- Y₄Co₇Sn₆ (Im3̄m): r2SCAN electrons per atom (filled shells, Y 4d) 2.4, band centre from the Fermi level (filled shells, Y 4d) -2.36 eV, electrons per atom (filled shells, Co 3d) 7.8, band centre from the Fermi level (filled shells, Co 3d) -2.10 eV, electrons per atom (filled shells, Sn 5s) 1.4, band centre from the Fermi level (filled shells, Sn 5s) -7.82 eV
- Rb₆BaI₈ (Fm3̄m): r2SCAN+rVV10 electrons per atom (filled shells, Rb 4p) 6.0, band centre from the valence band top (filled shells, Rb 4p) -9.36 eV, electrons per atom (filled shells, Ba 5p) 6.0, band centre from the valence band top (filled shells, Ba 5p) -11.63 eV, electrons per atom (filled shells, I 5p) 5.8, band centre from the valence band top (filled shells, I 5p) -0.47 eV
- C₂₂H₃₂Na₂O₁₆ (P1̄): r2SCAN+rVV10 electrons per atom (filled shells, H 1s) 0.5, band centre from the valence band top (filled shells, H 1s) -5.99 eV, electrons per atom (filled shells, C 2p) 2.7, band centre from the valence band top (filled shells, C 2p) -4.44 eV, electrons per atom (filled shells, O 2p) 4.9, band centre from the valence band top (filled shells, O 2p) -3.32 eV
- CaTiN2 (Pmmn): r2SCAN electrons per atom (filled shells, Ti 3d) 2.3, band centre from the valence band top (filled shells, Ti 3d) -2.98 eV, electrons per atom (filled shells, N 2p) 4.4, band centre from the valence band top (filled shells, N 2p) -2.36 eV